First-principles data

| Compound | Case | Functional | Remark | Result |
|---|---|---|---|---|
| Rh(211) with adsorbed NH3 | - | rev-vdW-DF2 | this method missed its lab check on binding energies | G_ads (harmonic), 10 Pa, 200 °C -0.13 eV; G_ads (harmonic), 10 Pa, 300 °C 0.08 eV; G_ads (harmonic), 10 Pa, 400 °C 0.28 eV |
| one Mg atom on free-standing monolayer h-BN with a divacancy | - | RPBE on r2SCAN+rVV10 geometries | not checked against measurements; leaving the opening costs more | penetration barrier through the sheet from the landing site 0.29 eV |
| B1 MgO | nitrogen on the oxygen site, zero net charge, N↑ − N↓ = 1 | HSE06 hybrid DFT | - | on-site force constant of N along the softest direction 12.4 eV/Å²; middle eigenvalue of the on-site force-constant matrix of N 14.3 eV/Å²; N self-force constant along the stiffest principal axis 14.3 eV/Å² |
| fourth transition state in the aqueous oxidation of the Ge-Ge bond of GeF3-GeH3 (a cluster model of germanium) by HO2⁻ | 3 further explicit waters, etchant at 1 mol/L, multistep oxidation; at this point: 2 H transfers | ωB97M-V/SMD//B3LYP-D4 | - | Wiberg bond index of the Ge–Ge bond to the leaving group 0.90; IAO atomic charge at the Ge centre 1.46 e; leaving-germanium IAO charge 0.29 e |